DFT results

Compound & Symmetry & System & Functional & Result \\
\hline
Ca$_2$MoO$_5$ & No. 5 & mobile holes (h⁺) & HSE06 with spin–orbit coupling & Seebeck coefficient S at T = 900 K and doping concentration 1e+18 cm⁻³ 803 μV K⁻¹; Seebeck coefficient S at T = 900 K and doping concentration 1e+19 cm⁻³ 605 μV K⁻¹; Seebeck coefficient S at T = 900 K and doping concentration 1e+20 cm⁻³ 407 μV K⁻¹; Seebeck coefficient S at T = 900 K and doping concentration 1e+21 cm⁻³ 210 μV K⁻¹ \\
Sr2MnSi2O7 & P-421m & - & HSE06 & high-frequency relative permittivity 2.75; refractive index 1.66; refractive index anisotropy (Δn) 0.019; optical reflectivity at photon energies below E$_g$ 0.061; clamped-ion polarisability 15.0 Å³ per formula unit \\